With PET-OMat-S+D3(BJ) (machine-learned potential), we obtain for Zn2Ge2P3Sb (C2) (remark: without LO-TO splitting) a maximum zone-center phonon frequency (no LO-TO splitting) of 374 cm^-1. With DFT (PBEsol), we obtain for K4 Sb2 Zn1 (R3̄m, #166) (-2% biaxial strain in the (10-10) plane) (remark: doubtful) a relative permittivity εr (electronic contribution, averaged over directions) of 5.319 and a static refractive index n(0) averaged over directions of 2.306. With SevenNet-0 (machine-learned potential), we obtain for Hf1 Ir2 Sc3 (Fmm2, #42) a formation energy per atom of -0.80 eV atom⁻¹. With DFT (PBEsol), we obtain for Al3 Cu1 Ti2 (P3m1, #156) (remark: without LO-TO splitting) a maximum zone-center phonon frequency (no LO-TO splitting) of 334 cm^-1.